Simulation summary

## beta-Ga2O3 [C2/m, monoclinic], diffusion of the S_O-Vac_O complex, path: the lowest for long-range travel along one line, charge 0
HSE06 results
remark: a rival form or path lies close; not checked against measurements
minimum eigenvalue of ΔP_ij = P_ij(saddle) − ⟨P_ij(ground state)⟩, averaged over orientations, P being the elastic dipole tensor (positive for expansion): 0.5 eV
intermediate principal component of the activation elastic dipole, saddle point minus orientation-averaged ground state (positive if it expands the crystal): 5.4 eV
max. principal value of the migration dipole tensor, transition state minus orientational average of the ground state (> 0 for expansion): 15.0 eV

## rutile GeO2 [P42/mnm], Cl migration by the vacancy mechanism, path: the lowest for long-range travel, on O's site, paired with a vacancy of O, charge +3
PBEsol results
remark: the pair may not be bound; a rival form or path lies close; not checked against measurements
minimum eigenvalue of ΔP_ij = P_ij(saddle) − ⟨P_ij(ground state)⟩, averaged over orientations, P being the elastic dipole tensor (positive for expansion): -6.3 eV
intermediate principal component of the activation elastic dipole, saddle point minus orientation-averaged ground state (positive if it expands the crystal): 4.9 eV
max. principal value of the migration dipole tensor, transition state minus orientational average of the ground state (> 0 for expansion): 9.8 eV

## O4SiZr [I41/amd, tetragonal], Mo_i diffusion, path: the lowest for long-range travel along one line, charge +2
r2SCAN results
remark: the supercell may bias an open shell's anisotropy; not checked against measurements
minimum eigenvalue of ΔP_ij = P_ij(saddle) − ⟨P_ij(ground state)⟩, averaged over orientations, P being the elastic dipole tensor (positive for expansion): -3.7 eV
intermediate principal component of the activation elastic dipole, saddle point minus orientation-averaged ground state (positive if it expands the crystal): 3.2 eV
max. principal value of the migration dipole tensor, transition state minus orientational average of the ground state (> 0 for expansion): 9.5 eV

## wurtzite BeO [P63mc, hexagonal], Ca_i diffusion, path: the lowest for long-range travel within one plane, charge +2
HSE06 results
remark: depends on the cell's size; not checked against measurements
minimum eigenvalue of ΔP_ij = P_ij(saddle) − ⟨P_ij(ground state)⟩, averaged over orientations, P being the elastic dipole tensor (positive for expansion): -9.2 eV
intermediate principal component of the activation elastic dipole, saddle point minus orientation-averaged ground state (positive if it expands the crystal): -7.2 eV
max. principal value of the migration dipole tensor, transition state minus orientational average of the ground state (> 0 for expansion): 15.9 eV

## rhombohedral AlLaO3, Ca_i diffusion, path: the lowest for long-range travel along one line, charge +2
PBEsol results
remark: rough, as the host's stress is far from linear; a rival form or path lies close; an unconfirmed saddle; not checked against measurements
minimum eigenvalue of ΔP_ij = P_ij(saddle) − ⟨P_ij(ground state)⟩, averaged over orientations, P being the elastic dipole tensor (positive for expansion): -11.5 eV
intermediate principal component of the activation elastic dipole, saddle point minus orientation-averaged ground state (positive if it expands the crystal): -0.1 eV
max. principal value of the migration dipole tensor, transition state minus orientational average of the ground state (> 0 for expansion): 23.8 eV

## Ag, diffusion of the In_Ag-Vac_Ag complex, path: the lowest for long-range travel
PBEsol results
remark: a rival form or path lies close; this method missed its lab check
minimum eigenvalue of ΔP_ij = P_ij(saddle) − ⟨P_ij(ground state)⟩, averaged over orientations, P being the elastic dipole tensor (positive for expansion): -0.2 eV
intermediate principal component of the activation elastic dipole, saddle point minus orientation-averaged ground state (positive if it expands the crystal): 0.6 eV
max. principal value of the migration dipole tensor, transition state minus orientational average of the ground state (> 0 for expansion): 6.0 eV

## hexagonal La2O3 [P-3m1], Pd migration by the interstitial mechanism, path: the lowest for long-range travel within one plane, charge 0
r2SCAN results
remark: a rival form or path lies close; not checked against measurements
minimum eigenvalue of ΔP_ij = P_ij(saddle) − ⟨P_ij(ground state)⟩, averaged over orientations, P being the elastic dipole tensor (positive for expansion): -4.3 eV
intermediate principal component of the activation elastic dipole, saddle point minus orientation-averaged ground state (positive if it expands the crystal): -4.0 eV
max. principal value of the migration dipole tensor, transition state minus orientational average of the ground state (> 0 for expansion): -0.9 eV